formula	system	method	remark	specific resistance [fΩ m²]	average probability of electron reflection [%]	area-normalised Landauer conductance, G/A [×10¹⁵ S/m²]
two-terminal structure with fcc Ir(111) leads joined by a bcc W(110) film of 7 atomic layers	listed from the bottom up, matched at 15:14:15 surface cells, strained by up to 1.8%, each crystal's close-packed rows turned from the last one's by 11° then 11°, the two leads twinned	r²SCAN + Landauer transport	this method missed its lab check on sharp joins of pure metals; an idealized interface	2.47	82.3	0.3333